Computed values

ZrPtZn (No. 63) was studied in r2SCAN, where its EFG Vzz (Zr) equals 2.75 ×10²¹ V/m², its asymmetry parameter of the electric field gradient at Zr equals 0.21, its modulus of the zirconium nuclear quadrupole coupling e²Qq/h equals 11.7 MHz, its frequency of the uppermost Zr NQR line equals 3.48 MHz, its EFG Vzz (Zn) equals 6.83 ×10²¹ V/m² and its asymmetry parameter of the electric field gradient at Zn equals 0.30.
Within r2SCAN, Ba4PuN5 (I4) is found to have a volume per atom of 20.2 Å³ per atom.
Within r2SCAN, CeCoSi (P4/nmm) is found to have a 400–700 nm absorption cross section per volume of a sphere in water in the small-particle limit of 17 μm²/μm³ and a 700–1350 nm absorption cross section per volume of a sphere in water in the small-particle limit of 4.9 μm²/μm³.
Within r²SCAN+rVV10, La5S7 (No. 12) is found to have a Bader partial charge averaged over La sites of 1.86 e and a Bader partial charge averaged over S sites of -1.33 e.
Within r²SCAN+rVV10, LiCa2CeTe4 (No. 10) is found to have an effective mass of electrons in the [101] direction of 0.36 mₑ, an electron effective mass me* along the b direction of 0.42 mₑ and an effective mass of electrons in the [10−1] direction of 4.3 mₑ.
C10H18O4 (No. 2) was studied in r²SCAN+rVV10, where its Bader partial charge averaged over C sites equals 0.42 e, its Bader partial charge averaged over H sites equals 0.03 e and its Bader partial charge averaged over O sites equals -1.20 e.
Within r²SCAN+rVV10 shifted to the HSE06 gap, K2PrBiS4 (P2/m) (remark: 4f levels left out) is found to have a photon energy hν at the 1 per micron onset of direct absorption of 3.06 eV, a calculated absorption threshold measured from the band-gap energy of 0.26 eV, a photon energy hν at the 10 per micron onset of direct absorption of 3.63 eV, a direct absorption coefficient at 589 nm of 0.00 per μm and a η_max of an ideal 0.5 μm thick solar cell (direct transitions only) of 3.9 %.
Within r2SCAN, CaHfPt2 (No. 123) is found to have an average QTAIM atomic volume of Ca of 13.5 Å3, an average QTAIM atomic volume of Hf of 12.4 Å3 and an average QTAIM atomic volume of Pt of 27.1 Å3.
Within HSE06, Rb5AgP2 (P63/mmc) is found to have a calculated band gap of 0.87 eV.
Within r²SCAN+rVV10, CeScI6 (No. 162) is found to have an E_hull of 74 meV per atom, an energy of cohesion of 3.64 eV atom⁻¹, a D_calc of 4.53 g/cm³ and an energy of formation including the spin-orbit interaction of -1.459 eV atom⁻¹.
Fe2Rh5Cu (No. 139) was studied in r2SCAN, where its Re εr at 633 nm wavelength equals -16 and its imaginary permittivity ε″ at 633 nm equals 36.
Within r2SCAN, SrPdNpO6 (No. 163) is found to have a ΔE to next VB (same spin) of 0.00 eV and an energy distance to the opposite-spin VBM of 0.15 eV.
Within r2SCAN, TiNbZn4 (No. 47) is found to have an EFG Vzz (Ti) of -7.68 ×10²¹ V/m², an asymmetry parameter of the electric field gradient at Ti of 0.13, a modulus of the titanium nuclear quadrupole coupling e²Qq/h of 45.8 MHz, a frequency of the uppermost Ti NQR line of 9.81 MHz, an EFG Vzz (Nb) of -19.5 ×10²¹ V/m² and an asymmetry parameter of the electric field gradient at Nb of 0.08.
CaIn2Ge2 (No. 164) was studied in HSE06, where its calculated band gap equals 0.00 eV.
CaScAu2 (P4/mmm) was studied in r2SCAN, where its modulus of the scandium nuclear quadrupole coupling e²Qq/h equals 4.74 MHz and its frequency of the uppermost Sc NQR line equals 1.02 MHz.
Pd5PtIn2 (No. 55) was studied in r2SCAN, where its number of electrons in occupied 5p states per In atom equals 1.9 and its occupied In 5p band center relative to the Fermi level equals -3.79 eV.
Within r2SCAN, ZrNiAl2 (No. 62) is found to have a formation enthalpy of -0.64 eV atom⁻¹.
TaV3C (No. 62) was studied in r2SCAN, where its stiffness matrix element C11 equals 443 GPa, its stiffness matrix element C12 equals 152 GPa, its stiffness matrix element C13 equals 148 GPa, its stiffness matrix element C22 equals 443 GPa, its stiffness matrix element C23 equals 156 GPa and its stiffness matrix element C33 equals 424 GPa.
Mg2Ir3Sn (No. 166) was studied in r2SCAN, where its width of the photon-energy range with hyperbolic dispersion equals 0.00 eV and its absorptive part ε2 of the interband dielectric function averaged from 800 to 2500 nm equals 51.
TiAuSn (P63mc) was studied in r2SCAN, where its volume per atom equals 19.7 Å³ per atom.
Ba3SrZn2W2O12 (No. 160) was studied in r2SCAN, where its ∂Eg/∂p equals -12.6 meV/GPa, its calculated volume deformation potential of the band gap aV equals 1.82 eV and its incompressibility K equals 145 GPa.
Within r²SCAN+U, Zn2NiWO6 (No. 14) is found to have a volume per atom of 10.2 Å³ per atom.
Within r2SCAN, Au2Zn3 (Cmcm) is found to have a stiffness matrix element C44 of 19.8 GPa, a stiffness matrix element C55 of 43.3 GPa and a stiffness matrix element C66 of 33.9 GPa.
Within r²SCAN+U, Sr5Fe4WO15 (No. 12) is found to have a total spin magnetic moment with spin-orbit coupling of 7.99 μB per formula unit.